We ran GGA-PBEsol on neutral antisite germanium on the scandium sublattice (Ge_Sc) (next to 1 As, 2 Ge and 3 Te) in monoclinic Sc4GeAsTe2 in P2/m (32-atom supercell) and found that its electronic DOS in a window of about ±0.4 eV centered on the Fermi energy is 0.303 states/eV per atom.
When tetragonal NiCaGe(100) in P4/nmm (10.3 Å thick film) is calculated with LDA, the electronic DOS in a window of about ±0.2 eV centered on the Fermi energy is 0.817 states/eV per atom.
When orthorhombic Sn2Ni in Pnma is calculated with PET-OMat-S (machine-learned potential) (remark: without LO-TO splitting), the top zone-centre optical mode is 216 cm-1.
We ran LDA on neutral interstitial nitrogen (N_i) in hexagonal Ni6LaGe4 in P-6m2 (pure-element reservoirs, 33-atom supercell) (remark: doubtful: it includes the strain energy of another functional's geometry) and found that its E_form is 0.51 eV.
We ran HISS+SOC on monoclinic Al3B2P4As(010) in Cm (3.6 Å thick film) and found that its theoretical minimum direct band gap is 2.784 eV.
We ran HISS on rhombohedral GaZn3La4(11-20) in R-3m (5.2 Å thick film) (remark: doubtful: it includes the strain energy of another functional's geometry) and found that its surface formation energy is 0.89 J/m2.
When a neutral vacant gallium site (Va_Ga) (6-fold site) in monoclinic Ga2Ba4O in P2_1/m (pure-element reservoirs, 28-atom supercell) is calculated with r²SCAN, the E_form is 1.20 eV.
We ran HSE on neutral antisite nickel on the aluminum sublattice (Ni_Al) (14-fold site) in monoclinic Al8Ni4Mg in C2/m (26-atom supercell) and found that its electronic DOS in a window of about ±0.4 eV centered on the Fermi energy is 0.291 states/eV per atom.
We ran r²SCAN on rhombohedral RbHS(11-20) in R3m (15.5 Å thick film) and found that its theoretical minimum direct band gap is 3.541 eV.
We ran r²SCAN on rhombohedral Al4AgYGe2 in R-3m and found that its unit cell dimension a is 4.209 Å, its c lattice constant is 31.05 Å, its density is 4.706 g/cm³, its mean nearest-neighbour (NN) spacing is 2.622 Å and its minimum atomic pair distance r_min is 2.563 Å.
We ran GGA-PBEsol on Bi substituting for Sb (next to 3 Pt and 1 Sb) in IrPt3Sb8 in R-3 (12.5% Bi) (remark: doubtful) and found that its electronic DOS in a window of about ±0.4 eV centered on the Fermi energy is 0.411 states/eV per atom.
When hexagonal Al6Ga2Co in P-62m is calculated with r²SCAN, the ΔE_f is -0.13 eV atom⁻¹.